h-BN [P63/mmc], Be on B's site next to C on N's site / r2SCAN meta-GGA / lowest energy found relative to the nearest pair (charge -2, 2.89 Å apart) -0.88 eV / lowest energy found relative to the nearest pair (charge -2, 3.33 Å apart) -1.21 eV
orthorhombic Ca2ZrS4(010) surface [Pbam, #55], S termination above Ca / r2SCAN meta-GGA / surface energy 0.71 J/m²
monoclinic AgInSeS [Cc, #9] / r2SCAN+rVV10 with HSE06 band edges / p type limit above valence band 0.12 eV / n type limit below conduction band -0.11 eV
monoclinic lanthanum diarsenide (LaAs2) [P21/c, #14], As-site Ge (Ge_As), 4e position (0.28, 0.62, 0.45), grown under conditions most conducive to this defect / r2SCAN+rVV10 with HSE06 band edges / formation energy with Fermi level at valence band top (charge +1) 1.20 eV / formation energy with Fermi level at valence band top (charge 0) 0.97 eV / formation energy with Fermi level at valence band top (charge -1) 1.11 eV
tetragonal ordered HgGe0.5Si0.5As2 [I-4, #82], Ge-site Sb (Sb_Ge), at the chemical potential limit most favorable to the defect / r2SCAN+rVV10 with HSE06 band edges / formation energy with Fermi level at valence band top (charge +1) 0.35 eV / formation energy with Fermi level at valence band top (charge 0) 0.45 eV
Sr2NbN3 [C2/c], interstitial Nb / HSE06 hybrid DFT / transition level above valence band (+1/0) 2.33 eV / transition level below conduction band (+1/0) 1.03 eV / transition level above valence band (0/-1) 2.66 eV / transition level below conduction band (0/-1) 0.70 eV
bulk 2H-tungsten diselenide, interstitial Hf diffusion, q = +2, unpaired electrons: 2 / r2SCAN meta-GGA (remark: r2SCAN's barrier changed by -0.15 eV from the smaller supercell to the larger, so it may not be converged in the cell's size) / migration barrier (within the (0 0 1) plane) 0.96 eV / upper bound on the migration barrier (in all three dimensions) 3.32 eV
trigonal DyAl3Cl12 [P3112, #151], Cl self-interstitial (Cl_i) / r2SCAN+rVV10 with HSE06 band edges / zero phonon line (electron capture at charge 0) 4.30 eV / relaxation energy (electron capture at charge 0) 1.35 eV / mean phonon energy (electron capture at charge 0) 32 meV / lower bound on the Huang Rhys factor (electron capture at charge 0) 42.6 / classical barrier to nonradiative capture (electron capture at charge 0) 1.60 eV / emission peak if radiative (electron capture at charge 0) 2.94 eV
Cu2CdGeSe2S2 [C2], F on Se's site, in the growth that favours it most / r2SCAN with HSE06 band edges / formation energy with Fermi level at valence band top (charge +1) 0.62 eV / formation energy with Fermi level at valence band top (charge -1) 2.46 eV
hexagonal cadmium sulphide (CdS) [P63mc, #186], Cd-site Li (Li_Cd), Wyckoff site 2b, x = 1/3, y = 2/3, z = 0.25 / DD-RSH-CAM / transition level above valence band (+1/-1) 0.82 eV / transition level below conduction band (+1/-1) 1.96 eV
tetragonal Cd3BeTe4 [I-42m, #121], Cd-site Li (Li_Cd), 2a (0, 0, 0) / HSE06 hybrid DFT / transition level above valence band (0/-1) 0.06 eV / transition level below conduction band (0/-1) 2.01 eV
diamond-cubic germanium, interstitial Na diffusion, q = +1 / RPA+ on r2SCAN's orbitals / migration barrier (in all three dimensions) 0.96 eV
tetragonal SrNiSi3(001) surface [I4mm, #107], half a plane of Sr termination above Si / r2SCAN meta-GGA / work function 2.39 eV
alpha-lanthanum sesquisulfide, S-site O (O_S), Wyckoff position 4c at (0.01, 0.25, 0.39), growth conditions giving the defect its lowest formation energy / r2SCAN+rVV10 with HSE06 band edges / formation energy with Fermi level at valence band top (charge +2) 1.89 eV / formation energy with Fermi level at valence band top (charge +1) 1.10 eV / formation energy with Fermi level at valence band top (charge 0) 1.36 eV
anatase TiO2 [I41/amd], F on O's site next to Y on Ti's site / HSE06 hybrid DFT (remark: the host may rearrange around Y_Ti(+1)) / binding energy (positive if they attract) (Fermi level at the host's own trapped hole's level) 0.05 eV
cubic neptunium dihydride (NpH2) [Fm-3m, #225], (111) facet, H termination above Np / r2SCAN meta-GGA / work function 2.48 eV
SrV0.75Ru0.25O3 [Pm-3m, #221], chemically disordered alloy / r2SCAN+U / mean nearest neighbour distances (V–O) 1.93 Å / mean nearest neighbour distances (Ru–O) 1.98 Å
orthorhombic tellurium dioxide (TeO2) [Fdd2, #43], vacant O site (Va_O) / DD-RSH-CAM (remark: further charges may be stable) / transition level above valence band (+2/+1) 2.42 eV / transition level below conduction band (+2/+1) 3.07 eV / transition level above valence band (+1/0) 2.58 eV / transition level below conduction band (+1/0) 2.91 eV
zinc-blende Si0.5Ge0.5, B-F pair (B_Ge–F_i), ordered alloy structure / HSE06 hybrid DFT (remark: B_Ge–F_i(0) can rearrange into a lower defect; B_Ge–F_i can rearrange into a lower defect; F_i(+1) can rearrange into a lower defect; F_i can rearrange into a lower defect) / binding energy (positive if they attract) (B_Ge(-1) + F_i(+1) → B_Ge–F_i(0)) 0.66 eV
tetragonal magnesium orthotitanate (Mg2TiO4) [P4122, #91], Ti-site Nb (Nb_Ti) / r2SCAN with HSE06 band edges / emission width at 300 K (hole capture at charge 0) 0.69 eV
In2TiO5 [Pnma], Ti vacancy / r2SCAN with HSE06 band edges / unpaired electrons (charge -2) 0.00 / unpaired electrons (charge -4) 0.00
SrLaGaO4 [I4mm], La on Sr's site / r2SCAN with HSE06 band edges (remark: further charges may be stable) / transition level above valence band (+1/0) 4.77 eV / transition level below conduction band (+1/0) 0.01 eV
chalcopyrite AgGaS2 [I-42d], Ga vacancy, in the growth that favours it most / r2SCAN with HSE06 band edges (remark: further charges may be stable) / formation energy with Fermi level at valence band top (charge +3) 1.94 eV / formation energy with Fermi level at valence band top (charge +2) 1.58 eV / formation energy with Fermi level at valence band top (charge +1) 1.72 eV / formation energy with Fermi level at valence band top (charge 0) 2.42 eV / formation energy with Fermi level at valence band top (charge -2) 4.43 eV / formation energy with Fermi level at valence band top (charge -3) 6.07 eV
half-Heusler YNiSb, Sb-site Sn (Sn_Sb), at the chemical potential limit most favorable to the defect / r2SCAN with HSE06 band edges / formation energy with Fermi level in mid gap -0.15 eV
periclase (magnesia), Ti-H pair (Ti_Mg–H_i) / r2SCAN meta-GGA / binding energy (positive if they attract) (Ti_Mg(+2) + H_i(+1) → Ti_Mg–H_i(+3)) -0.73 eV / binding energy (positive if they attract) (Ti_Mg(+1) + H_i(+1) → Ti_Mg–H_i(+2)) -0.36 eV / binding energy (positive if they attract) (Ti_Mg(0) + H_i(+1) → Ti_Mg–H_i(+1)) 1.39 eV / binding energy (positive if they attract) (Ti_Mg(+1) + H_i(-1) → Ti_Mg–H_i(0)) 1.71 eV / binding energy (positive if they attract) (Ti_Mg(0) + H_i(-1) → Ti_Mg–H_i(-1)) 1.05 eV
kotulskite (palladium monotelluride), neutral vacant Te site (Va_Te), Te-rich conditions / r2SCAN meta-GGA / formation energy 1.18 eV
low-temperature monoclinic bismuth(III) phosphate, interstitial Li (Li_i) / r2SCAN with HSE06 band edges (remark: further charges may be stable) / unpaired electrons (charge +1) 0.00 / unpaired electrons (charge 0) 1
Ruddlesden–Popper Sr3Ti2O7 [I4/mmm], O vacancy, site 2b at 0 0 0.5, in the growth that favours it most / r2SCAN with HSE06 band edges (remark: further charges may be stable; Its formation energy is below zero at every Fermi level, so either the crystal takes up this defect in bulk, or a competing phase that would limit it isn't listed) / formation energy with Fermi level at valence band top (charge +2) -6.98 eV / formation energy with Fermi level at valence band top (charge +1) -3.55 eV / formation energy with Fermi level at valence band top (charge 0) -0.11 eV
tetragonal TiRh4Ga3(112) surface [P4/mmm, #123], TiRh4Ga3 termination above TiRh4Ga3 / r2SCAN meta-GGA / outer atoms move out from slab middle (Rh) -0.15 Å / outer atoms move out from slab middle (Ga) 0.16 Å / outer atoms move out from slab middle (Ti) -0.06 Å
orthorhombic Ba2AsSe3Br [Pnma, #62], Se-site N (N_Se), Wyckoff 8d, x = 0.21, y = 0.0, z = 0.42 / r2SCAN+rVV10 with HSE06 band edges / transition level above valence band (+1/0) 0.11 eV / transition level below conduction band (+1/0) 2.48 eV / transition level above valence band (0/-1) 0.94 eV / transition level below conduction band (0/-1) 1.65 eV
tetragonal Co3GaAl2 [P4/mmm, #123], neutral vacant Ga site (Va_Ga), Ga-rich conditions / r2SCAN meta-GGA / formation energy 2.31 eV
AgBi3Te5 [C2/m], Te vacancy, site 4i at 0.34 0 0.76, in the growth that favours it most / r2SCAN+rVV10 with HSE06 band edges (remark: further charges may be stable) / formation energy with Fermi level in mid gap 1.41 eV